Calculated properties

[r2SCAN] ordered MoSe₁.₅Te₀.₅ (Pm, #6), neutral missing molybdenum atom (VMo) (next to 2 Mo, 5 Se and 1 Te), 24-site supercell: N(E) within ~0.4 eV of E_F = 0.218 states/eV per atom
[r2SCAN] Pd₇ScAs₂ (I4/mmm, #139), neutral missing palladium atom (VPd) (10-fold site), 30-site supercell: mean outward relaxation of the nearest neighbours around the defect = -0.025 Å, largest host-atom relaxation distance = 0.081 Å
[r2SCAN] PtCo₃ (I4/mmm, #139), neutral missing platinum atom (VPt), 32-atom cell, Co-rich growth conditions: E_f = 1.80 eV
[HSE12s] In₃BiSb₂Te₉ (Cm, #8): theoretical smallest direct gap = 0.579 eV